HSE06 ΔSCF on r2SCAN+rVV10 geometries run on bare (100) face of MgO, C atom (bonded to 2 H, C and Zn; one of 2 alike) of intact adsorbed ZnEt2, coverage 0.71 × 10¹⁴ cm⁻² (remark: not checked against measurements) finished: core-level C 1s binding-energy shift (relative to C bonded to 2 H, C and Zn in gaseous ZnEt2) = -1.40 eV
r2SCAN ΔSCF on r2SCAN+rVV10 geometries run on dried amorphous SiO₂ surface with strained, exposed Si and a free OH density of 1.4 nm⁻², C atom (in C3H8N; bonded to 3 H and N; one of 2 alike) of reacted Hf(NEtMe)4 (split into C6H16HfN2 (on O and Si) and 2 × C3H8N (on Si)), coverage 0.69 × 10¹⁴ cm⁻² (remark: not checked against measurements; one small patch, and a learned potential made the glass; the surface is metastable, as it has a lower form; other products may be lower) finished: ΔBE(C 1s) relative to C bonded to 3 H and 1 N in Hf(NEtMe)4(g) = 0.14 eV, ΔBE_initial-state(C 1s) vs. C bonded to 3 H and N in Hf(NEtMe)4(g) = 0.66 eV, final-state contribution to the C 1s core-level shift relative to C bonded to 3 H and N in gas-phase Hf(NEtMe)4 = -0.52 eV
r2SCAN ΔSCF on r2SCAN+rVV10 geometries run on amorphous HfO2 with 6.7 OH per nm², C atom (in C5H9O2; bonded to 3 H and C; one of 3 alike) of reacted tBuCOOH (split into C5H9O2 (on Hf) and H (on O)), coverage 0.84 per nm² (remark: not checked against measurements; one small patch, and a learned potential made the glass; other products may be lower) finished: core-level C 1s binding-energy shift (relative to C bonded to 3 H and C in gaseous tBuCOOH) = -0.78 eV, initial-state part of the C 1s shift (relative to C bonded to 3 H and C in gaseous tBuCOOH) = 0.05 eV, final-state (screening) part of the C 1s shift (relative to C bonded to 3 H and C in gaseous tBuCOOH) = -0.83 eV
r2SCAN ΔSCF on HSE06 geometries run on model 4 of the polar SiO₂/4H-SiC interfaces, C atom (bonded to 3 C at 1.63 to 1.64 Å and 1 Cl at 1.79 Å; bonded to the added Cl; 0.9 Å into the 4H-SiC from the interface at the Si face (0001) of 4H-SiC) at a C dangling bond (backed by three C, a C on a Si site of the top layer) with added Cl (charge 0; at the interface at the Si face (0001) of 4H-SiC) in a stack (remark: atoms' shifts narrowly missed their lab check; one small model of the interface) finished: C 1s core-level shift (CLS) referenced to the average binding energy inside the 4H-SiC with the defect absent = 4.09 eV
RPBE ΔSCF on r2SCAN+rVV10 geometries run on Co(0001) (clean surface), C atom (in C2H6Si; bonded to 3 H and Si; one of 2 alike) of the adsorbed product of the step SiMe3* → SiMe2* + Me* (earlier: SiMe3(NMe2) dissociates at its bond to NMe2), coverage 1.19 × 10¹⁴ cm⁻² (remark: not checked against measurements; the product may have lower forms) finished: C 1s core-level shift vs. C bound to 3 H and Si in gas-phase DMATMS after adding the work function of the adsorbate-free surface = -1.06 eV
r2SCAN ΔSCF on r2SCAN+rVV10 geometries run on Mo(110) (clean surface), C atom (bonded to H and 2 C, and to Mo of the surface; C-C 1.43 to 1.46 Å, C-surface Mo 2.25 Å; one of 2 alike) of intact adsorbed benzotriazole, coverage 0.89 × 10¹⁴ cm⁻² (remark: not checked against measurements) finished: core-level C 1s binding-energy shift (relative to C bonded to H and 2 C in gaseous benzotriazole, 1.38 and 1.41 Å from its heavy neighbours, after adding the adsorbate-free surface's work function) = -1.70 eV, initial-state part of the C 1s shift (relative to C bonded to H and 2 C in gaseous benzotriazole, 1.38 and 1.41 Å from its heavy neighbours, after adding the adsorbate-free surface's work function) = 1.06 eV, final-state (screening) part of the C 1s shift (relative to C bonded to H and 2 C in gaseous benzotriazole, 1.38 and 1.41 Å from its heavy neighbours, after adding the adsorbate-free surface's work function) = -2.76 eV
PBEsol ΔSCF on r2SCAN+rVV10 geometries run on 0.25 ML O(hcp)/Ru(0001)-(2×2), C atom (bonded to H, 2 C and Co, and to Ru of the surface) of intact adsorbed CoCp2, coverage 0.99 × 10¹⁴ cm⁻² (remark: not checked against measurements) finished: C 1s binding energy shift relative to C bonded to 4 H in gas-phase CH₄, with the work function of the adsorbate-free surface added = -0.52 eV
PBEsol ΔSCF on r2SCAN+rVV10 geometries run on bare TiN(100), C atom (bonded to 2 H, C and Si) of intact adsorbed Si(nPr)Cl3, coverage 0.86 per nm² (remark: not checked against measurements; at best metastable, as a reacted form is lower; a bond of the surface opens; the hole is probably overscreened in this small cell) finished: core-level C 1s binding-energy shift (relative to C bonded to 2 H, C and Si in gaseous Si(nPr)Cl3, after adding the adsorbate-free surface's work function) = -2.76 eV
r2SCAN ΔSCF on r2SCAN+rVV10 geometries run on amorphous Al2O3 with 7.2 OH per nm², C atom (in CH3Cl2Si; bonded to 3 H and Si) of reacted SiMeCl3 (split into CH3Cl2Si (on O) and Cl (with no bond to the surface)), coverage 0.90 per nm² (remark: not checked against measurements; one small patch, and a learned potential made the glass; the surface is metastable, as it has a lower form; other products may be lower) finished: core-level C 1s binding-energy shift (relative to C bonded to 3 H and Si in gaseous SiMeCl3) = -1.32 eV, initial-state part of the C 1s shift (relative to C bonded to 3 H and Si in gaseous SiMeCl3) = -0.52 eV, final-state (screening) part of the C 1s shift (relative to C bonded to 3 H and Si in gaseous SiMeCl3) = -0.80 eV
HSE06 ΔSCF on r2SCAN+rVV10 geometries run on am-InGaZnO₄ with a surface OH concentration of 6.9 per nm², C atom (bonded to O and 2 C, and to O of the surface) of intact adsorbed hexafluoroacetylacetone (enol), coverage 0.86 × 10¹⁴ cm⁻² (remark: not checked against measurements; one small patch, and a learned potential made the glass; the surface is metastable, as it has a lower form; at best metastable, as a reacted form is lower; a bond of the surface opens) finished: C 1s binding energy shift relative to C bonded to O and 2 C in gas-phase Hhfac (heavy-atom neighbors at 1.23, 1.43 and 1.54 Å) = -0.99 eV
HSE06 ΔSCF on r2SCAN geometries run on 4H-SiC (P6₃mc, No. 186), vacancy–vacancy complex (V_C–V_C), 4H polytype, charge 0, on the C site with 4 Si at 1.89 Å, atom: C with 4 Si at 1.87 to 1.93 Å, 3.0 Å from the defect (remark: such values missed their lab check) finished: C 1s BE shift referenced to the same crystallographic site in the pristine host = 0.23 eV, C 1s core-level shift with respect to the site-averaged pristine bulk value = 0.26 eV
HSE06 ΔSCF on r2SCAN+rVV10 geometries run on β-Si3N4(0001) with 6.0 NH2 and 6.0 NH per nm², C atom (in C9H24HfN3; bonded to 3 H and N; C-N 1.45 Å) of the adsorbed product of the step N-H* + Hf(NEtMe)4 → N-Hf(NEtMe)3* + HNEtMe, coverage 0.67 per nm² (remark: not checked against measurements; the product may have lower forms) finished: ΔBE(C 1s) relative to C bonded to 3 H and 1 N in Hf(NEtMe)4(g) = -1.25 eV
RPBE ΔSCF on r2SCAN+rVV10 geometries run on bare (110) face of RuAl, C atom (in C14H17Ru; bonded to H, 2 C and Ru, and to Ru of the surface) of reacted Ru(EtCp)2 (split into C14H17Ru (on Al and Ru) and H (on Ru)), coverage 1.00 × 10¹⁴ cm⁻² (remark: not checked against measurements; other products may be lower) finished: shift in carbon 1s binding energy from that of carbon bonded to H, 2 C and Ru in gaseous bis(ethylcyclopentadienyl)ruthenium, 1.43, 1.43 and 2.18 Å from its non-hydrogen neighbors, once the adsorbate-free surface's work function is added = -0.68 eV
r2SCAN ΔSCF on r2SCAN+rVV10 geometries run on p(2×2)-O/Ir(111) (0.25 ML, fcc hollow), C atom (in C5H4N; bonded to H and 2 C; one of 3 alike) of reacted pyridine (split into C5H4N (on Ir and O) and H (on Ir)), coverage 0.98 × 10¹⁴ cm⁻² (remark: not checked against measurements; other products may be lower) finished: core-level C 1s binding-energy shift (relative to C bonded to H and 2 C in gaseous pyridine, 1.39 and 1.39 Å from its heavy neighbours, after adding the adsorbate-free surface's work function) = -1.10 eV, initial-state part of the C 1s shift (relative to C bonded to H and 2 C in gaseous pyridine, 1.39 and 1.39 Å from its heavy neighbours, after adding the adsorbate-free surface's work function) = 1.06 eV, final-state (screening) part of the C 1s shift (relative to C bonded to H and 2 C in gaseous pyridine, 1.39 and 1.39 Å from its heavy neighbours, after adding the adsorbate-free surface's work function) = -2.16 eV
PBEsol ΔSCF on r2SCAN+rVV10 geometries run on bare (101̄0) face of AlN, C atom (in C2H3O2; bonded to 2 O and C) of reacted acetic acid (split into C2H3O2 (on Al) and H (on N)), coverage 1.08 × 10¹⁴ cm⁻² (remark: not checked against measurements; other products may be lower; less sure, as electrons probably drifted into a level that the hole pulls down) finished: C 1s binding energy shift relative to C bonded to 2 O and C in gas-phase AcOH = -1.38 eV
HSE06 ΔSCF on r2SCAN+rVV10 geometries run on adsorbate-free Ge(100) with buckled Ge-Ge dimers in a p(2×2) arrangement, C atom (in C2H6In; bonded to 3 H and In; one of 2 alike) of reacted InMe3 (split into C2H6In (on Ge) and CH3 (on Ge)), coverage 0.78 × 10¹⁴ cm⁻² (remark: not checked against measurements; other products may be lower) finished: C 1s binding energy shift with respect to C bound to 3 H and one In in gaseous trimethylindium = -0.91 eV